1. CoIr₂Sc₃ (P3̄m1): r²SCAN (remark: doubtful: the average over energy may be far from the value at the Fermi level itself, and can even change the other way) spin polarization P close to the Fermi level 13.62 %
2. MoNb₂SnS₈ (P3m1), neutral vacancy on the S sublattice (site 1 of 8), 36-atom simulation cell: r2SCAN+rVV10 spin polarization P close to the Fermi level -23.15 %, largest single-site spin moment (m_max) 0.475 μ_B
3. (001) CoHf₂N₂ surface (I4/mmm), 5.8 Å thin film: DFT-LDA (remark: doubtful) spin polarization P close to the Fermi level -1.72 %
4. (110) AlFe₂Si surface (P4/mmm), 3.9 Å thin film: HSE (remark: doubtful) spin polarization P close to the Fermi level -20.26 %
5. Ni₅PdPtFe (Amm2), Zn substitutional on Pt, 1 out of 4: r²SCAN (remark: doubtful: the average over energy may be far from the value at the Fermi level itself, and can even change the other way) spin polarization P close to the Fermi level -64.50 %
6. (110) Al₄Ru₅Cr surface (P4/mmm), 4.2 Å thin film: GGA-PBEsol (remark: doubtful) spin polarization P close to the Fermi level -13.63 %
7. FeSr₂O₃Br (P4/nmm): DFT-LDA (remark: doubtful: differences from other cells or methods may come from unequal k-meshes, smearings or other settings) spin polarization P close to the Fermi level -72.86 %
8. GdTe₃ (gadolinium tritelluride), 2D form: r²SCAN (remark: doubtful) spin polarization P close to the Fermi level 2.14 %
9. (100) PdEuGe₃ surface (I4mm), 8.9 Å thin film: HSE (remark: doubtful) spin polarization P close to the Fermi level 10.39 %
10. (001) In₆Co₄Ca surface (I4̄2m), 9.5 Å thin film: vdW-DF-C09 (remark: doubtful) spin polarization P close to the Fermi level -36.19 %
11. (010) AlGa₅Mn₆ surface (Cmmm), 17.1 Å thin film: GGA-PBEsol (remark: doubtful) spin polarization P close to the Fermi level -11.59 %
12. Ni4AuIn (F-43m), neutral Ni vacancy, 24-atom cell: GGA-PBEsol (remark: doubtful) spin polarization P close to the Fermi level -11.43 %, total magnetic moment per cell 2.264 μ_B
13. (110) ZnPt₂Fe surface (P4/mmm), 3.9 Å thin film: WC (remark: doubtful) spin polarization P close to the Fermi level -48.80 %
14. NiSr₂H₅ (I4mm), neutral vacancy on the H sublattice (site 2 of 2), 32-atom simulation cell: r²SCAN spin polarization P close to the Fermi level 22.30 %, total magnetic moment per cell 2.972 μ_B, largest single-site spin moment (m_max) 0.708 μ_B
15. (010) Cu₃Co surface (C2/m), 4.9 Å thin film: WC (remark: doubtful) spin polarization P close to the Fermi level -61.20 %
16. Ti3CoZn2 (P4/mmm), Ni substituting for Co, 1 in 4: MS-PBEl spin polarization P close to the Fermi level 31.39 %, largest single-site spin moment (m_max) 1.434 μ_B